First-principles data

When SnRaO₃ (space group Pm-3m) is calculated with HSE06 with spin-orbit coupling, the linear coefficient of the conduction edge's spin splitting in HSE06 is 0.00 eV Å, the share of Rashba's pattern in the conduction edge's spins in HSE06 is 0.00 %, the valley splitting of the valence edge in HSE06 is 0.000 meV and the excess of the least direct gap over the band gap with spin-orbit coupling in HSE06 is 0.00 eV.